Computed values

Q: What does PBEsol at r²SCAN's lattice give for aluminum on the zinc site in zinc telluride (charge +1, Td symmetry)?
A: The Al–Te separation averaged over 4 neighbours of the defect's aluminum atom (64-site supercell, single-k-point sampling) is 2.661 angstrom.